[r²SCAN] NaRuO3 (space group R-3): E_form = -1.41 eV per atom
[HSE06+D3] Ca₂Hg₅Cd₅O₁₀(OH)₂Cl₂ (space group R3m, No. 160): E_form = -1.15 eV per atom
[r²SCAN] HgZnGa₃As₃Se₂ (space group P1, No. 1): E_form = -0.48 eV per atom
[HSE06] TaVO4 (space group I-4m2): E_form = -2.87 eV per atom
[rev-vdW-DF2] ZrTaS₄ (space group P2/m, No. 10): E_form = -1.35 eV per atom
[PBEsol] Ir₄B₃H (space group I4/mcm, No. 140): E_form = 0.11 eV per atom
[r2SCAN+rVV10] CsSeS (space group P1̄, No. 2): E_form = -0.82 eV per atom
[r2SCAN+rVV10] Na2Ge2Se5 (space group Pna21): E_form = -0.71 eV per atom
[r2SCAN+U] Lu₃CuO₆ (space group P1̄, No. 2): E_form = -3.10 eV per atom
[HSEsol] Mg₂CdSe₃ (space group Cc, No. 9): E_form = -1.18 eV per atom
[r2SCAN+rVV10] Ca4Cd2As2Te3 (space group P-3m1): E_form = -1.39 eV per atom
[r2SCAN+rVV10] CsIr₄Al₃Sb (space group P4/nmm, No. 129): E_form = -0.79 eV per atom
[r²SCAN] Y₂Al₂C₃ (space group R3̄m, No. 166): E_form = -0.48 eV per atom
[r²SCAN] Hf₃SiO₈ (space group P4̄3m, No. 215): E_form = -3.56 eV per atom
[PBEsol] YAu4In5Sn2 (space group P-42m): E_form = -0.35 eV per atom
[r²SCAN] NaIrTl₂H₆ (space group Fm3̄m, No. 225): E_form = -0.09 eV per atom